crystal & theory & remark & log10 of the forward rate constant in s⁻¹ (200 °C) & log10 of the forward rate constant in s⁻¹ (300 °C) & log10 of the forward rate constant in s⁻¹ (400 °C) & log10 of the backward rate constant in s⁻¹ (300 °C, per site at unit coverages) & log10 of the reaction probability per collision from the gas (300 °C) \\
\hline
elementary step SiHCl$_3$* + * → SiHCl$_2$* + Cl* on CoSi$_2$(111) with Si termination & harmonic transition-state theory on r²SCAN+rVV10//rev-vdW-DF2 & the same calculation in rev-vdW-DF2 missed its lab check on barriers & 1.8 & 3.7 & 5.0 & -4.2 & -9.1 \\